Simulation summary

When an ordered monolayer of the carboxylic acid C7H6O2 (R-COOH → RCOO* + H*, R = phenyl, H* on a surface anion) on bare tetragonal SrTiO3(001), SrO-ended (3.3 molecules per nm², 1 per cell) is calculated with rev-vdW-DF2 (remark: this kind of calculation missed its lab check; such changes were mostly too negative), the WF shift vs. uncoated substrate (flat-band vacuum-level step) is 1.32 eV.
When an ordered monolayer of the thiol C6HF5S (R-SH → RS* + H*, R = pentafluorophenyl, H* on a surface anion) on bare wurtzite ZnO(10-10) (3.98 molecules per nm², 2 per cell) is calculated with rev-vdW-DF2 (remark: this kind of calculation missed its lab check; such changes were mostly too negative), the WF shift vs. uncoated substrate (flat-band vacuum-level step) is 0.87 eV.